LAK on r2SCAN geometries predicts that an O atom (bonded to 1 Ga and 2 Zn; 3.01 Å from the defect) at interstitial H (charge -1; as H on metal; nearest metals Zn at 1.7 Å, Ga at 1.8 Å, Zn at 2.2 Å, Zn at 3.0 Å and Zn at 3.1 Å) in amorphous Ga-Zn oxide (Ga:Zn = 1:5) (remark: such values missed their lab check; a learned potential made the glass; usually not the lowest form at this charge; the sign means little, as η is near 1) has a quadrupole coupling C_Q of ¹⁷O of 2.89 MHz.
r2SCAN+rVV10 gives AlEt3 adsorbed on Si(100)-(2×1), with one NH2 and one H on each dimer, and every NH2 on the same side of the row (intact molecule, surface coverage 0.85 nm^-2) a shortest bond from adsorbate Al to surface N of 2.05 Å and a largest change in Al-C bond length on adsorption of 0.032 Å.
binary-encounter-Bethe (BEB) theory on G0W0 levels//ωB97X-D3(BJ) predicts that gaseous Ti(NH2)4 (name: tetraamidotitanium) (remark: not checked against measurements) has a total electron-impact ionization cross section at 70 eV of 16.2 Å², a total electron-impact ionization cross section at 100 eV of 15.9 Å², a total electron-impact ionization cross section at 200 eV of 12.8 Å², a total electron-impact ionization cross section at 500 eV of 7.61 Å² and a total electron-impact ionization cross section at 1000 eV of 4.63 Å².
r2SCAN ΔSCF on r2SCAN+rVV10 geometries predicts that an N atom (bonded to 2 C and Mo, and to Ru of the surface) of intact adsorbed Mo(NtBu)2(NMe2)2 on bare Ru(0001) (coverage 0.63 per nm²) (remark: its lab check passed, but had no case like this; partly dissociated, with a bond stretched by over 18%) has a core-level N 1s binding energy (from the Fermi level, calibrated to one measured line) of 397.88 eV.
RPBE on rescaled PBEsol geometries gives a free-standing [111] NW (diameter 0.47 nm) of cubic Ni [Fm3̄m] (10 atoms/cell) (remark: a lower magnetic state may have been missed) a largest atomic magnetic moment of 0.86 μB, a lowest atomic magnetic moment (negative if opposed to the largest) of 0.77 μB and a net sum of the atomic magnetic moments (per 10-atom cell) of 8.18 μB.
r2SCAN on r2SCAN+rVV10 geometries predicts that a C atom (in CH2O; bonded to H and O, and to W of the surface) of reacted HCOOH (split into CH2O (on W) and O (on W)) on W(110) slab with a p(2×1) array of O adatoms in threefold-coordinated hollows (½ monolayer) (adsorbed at an areal density of 0.88/nm²) (remark: other products may be lower) has a Bader charge of C (ground state) of 0.22 e, a Bader charge of C (with the core hole, counting its charge) of -0.54 e and an adsorbate's gain of Bader electrons with the core hole (which overstates the charge transfer) of 1.02.
LAK on r2SCAN geometries predicts that a Ga atom (with a share of the trapped electrons; neighbours O at 1.91, 1.91 and 1.93 Å; nearest metal Zn at 2.56 Å; 1.54 Å from the defect) at an O vacancy (charge 0; the missing O was bonded to 1 Ga and 2 Zn; nearest metals Ga at 1.5 Å, Zn at 1.7 Å, Zn at 2.2 Å, Zn at 3.1 Å and Zn at 3.2 Å) in amorphous In-Ga-Zn oxide (In:Ga:Zn = 1:1:4) (remark: such values missed their lab check; a learned potential made the glass) has a quadrupole coupling C_Q of ⁷¹Ga of -19.2 MHz and a field-gradient asymmetry η of 0.44.
PBEsol predicts that O diffusion along the Rh(111)/Al-terminated α-Al₂O₃(0001) coincidence interface (3:1 heterointerface supercell, azimuthal angle 30°, misfit strain of -2.2% and -2.2% accommodated in Al₂O₃) (remark: the same calculation in r2SCAN missed its lab check; an idealized interface; some host atoms leave their sites in the lowest form; the cell's two interfaces act on each other across the thin layer) has a migration barrier of the interstitial O (along [-101]) of 0.98 eV and a migration barrier of the interstitial O (along [1-21]) of 0.98 eV.
DD-r2SCAN predicts that an interstitial H atom complexed with the Ga vacancy (Hᵢ–V_Ga) in beta-Ga₂O₃ [C2/m] (gallium site having 4 oxygen neighbours, mean distance 1.84 Å, excess of spin-up over spin-down worth 1 μB at charge +1 and 2 μB at charge 0, charge +1 relaxed to a metastable form) (remark: may be a broken-symmetry spin state; one charge is never the lowest (negative U); the spin is unsure; such values missed their lab check) has an emission width at 0 K (electron capture at charge +1) of 0.60 eV.
ωB97M-V/SMD//B3LYP-D4 with no outer waters gives [Sb(H₃SiO₄)(OH)₂] in water (trigonal pyramidal, singlet, ligand bound by 1 O, protonated at O ×3; ligand, in any protonation state: silicate) an intrinsic atomic orbital charge on Sb of 1.68 e, an intrinsic atomic orbital charge on the H3SiO4 ligand of -0.69 e, a mean intrinsic atomic orbital charge per hydroxide ligand of -0.49 e and an intrinsic atomic orbital charge on the most positive H of 0.425 e.
G0W0@ωB97X-D3(BJ)//ωB97X-D3(BJ) gives gaseous FeCp2 (name: bis(cyclopentadienyl)iron) (remark: not checked against measurements) a binding energy of occupied level 1 (counted from the highest, with levels of like energy grouped) of 6.7 eV, a binding energy of occupied level 2 (counted from the highest, with levels of like energy grouped) of 7.6 eV, a binding energy of occupied level 3 (counted from the highest, with levels of like energy grouped) of 9.0 eV, a binding energy of occupied level 4 (counted from the highest, with levels of like energy grouped) of 9.3 eV, a binding energy of occupied level 5 (counted from the highest, with levels of like energy grouped) of 12.2 eV and a binding energy of occupied level 6 (counted from the highest, with levels of like energy grouped) of 13.0 eV.
optB86b-vdW on r2SCAN geometries predicts that vacancy-mediated Y diffusion in trigonal Ta₂N [P3̄1m] (substitutional on the Ta site, paired with V_Ta) (remark: the same calculation in r2SCAN missed its lab check) has an activation energy of diffusion at a fixed vacancy concentration of 3.48 eV.
r2SCAN+rVV10 predicts that a top Si atom (originally bonded to 3 N and 1 F) carrying 1 OH (the surface has 1 F fewer) on β-Si3N4(0001) with 6.0 F and 6.0 NH per nm² (1.50 nm² cell) has a Bader charge of the Si atom of 3.25 e, a total Bader charge of the ligands of -0.85 e, an outward displacement of the Si atom of 0.04 Å, a length of the Si atom's shortest bond to the surface of 1.70 Å and a number of the Si atom's remaining bonds to the surface of 3.
r2SCAN+rVV10 gives the reaction OH* + H2S → SH* + H2O (surface group's replacement) on hydroxyl-terminated hexagonal La₂O₃(0001) with a surface OH density of 10.0 nm⁻² (slab model with a 1.20 nm² lateral cell) a zero-point correction to the adsorption energy before reaction of 0.06 eV.
r2SCAN on HSE06 geometries gives an interstitial Li atom complexed with substitutional Lu on the Hf site (Liᵢ–Lu_Hf) in monoclinic HfO₂ (charge +1, spin 1/2, about C1 symmetry, nucleus: Hf with 7 O at 2.04 to 2.22 Å, 2.14 Å from the atom with the most spin) a net spin on the atom (in its Voronoi cell) of -0.013 electrons.
r2SCAN+rVV10 predicts that a 3R-like WSi₂N₄ homobilayer with the stacking sequence AbBcBbA BcCaCcB (with -4% biaxial strain applied, stacking notation starts at the bottom, capitals mark anions) (remark: not checked against measurements) has a valence band maximum relative to the vacuum above (at K) of -5.665 eV, a share of the valence band maximum on layer 1 from the bottom of 100 %, a share of the valence band maximum on layer 2 from the bottom of 0.00 %, a conduction band minimum relative to the vacuum above (at M) of -2.692 eV, a share of the conduction band minimum on layer 1 from the bottom of 10 % and a share of the conduction band minimum on layer 2 from the bottom of 90 %.